DFT results

Cu2Au2Zn7 [C2/m, No. 12] / r²SCAN / interband ε2 (3 eV): 13 / interband ε2 (5 eV): 4.2
Ca2SnP [Cmcm] / r2SCAN+rVV10 / interband ε2 (3 eV): 7.9 / interband ε2 (5 eV): 4.7
SrMg6Cu2 [P4/mmm] / r²SCAN / interband ε2 (3 eV): 3.9 / interband ε2 (5 eV): 1.3
PaIrAl5 [P4/mmm] / r²SCAN / interband ε2 (0.5 eV): 31 / interband ε2 (0.75 eV): 23 / interband ε2 (1 eV): 20 / interband ε2 (1.25 eV): 27 / interband ε2 (1.5 eV): 25 / interband ε2 (2 eV): 22
MgZr2 [Cmcm, No. 63] / r²SCAN / interband ε2 (0.5 eV): 62 / interband ε2 (0.75 eV): 52 / interband ε2 (1 eV): 48 / interband ε2 (1.25 eV): 42 / interband ε2 (1.5 eV): 34 / interband ε2 (2 eV): 20
LaY2P3 [Immm, No. 71] / r²SCAN / interband ε2 (0.5 eV): 2.8 / interband ε2 (0.75 eV): 7.8 / interband ε2 (1 eV): 8.7 / interband ε2 (1.25 eV): 9.0 / interband ε2 (1.5 eV): 9.2 / interband ε2 (2 eV): 9.1
NiAu2Sb6 [P-31m, No. 162] / r2SCAN+rVV10 / interband ε2 (3 eV): 14 / interband ε2 (5 eV): 4.6
Ca2ZnSn [Amm2, No. 38] / r²SCAN / interband ε2 (0.5 eV): 23 / interband ε2 (0.75 eV): 13 / interband ε2 (1 eV): 9.1 / interband ε2 (1.25 eV): 24 / interband ε2 (1.5 eV): 27 / interband ε2 (2 eV): 9.8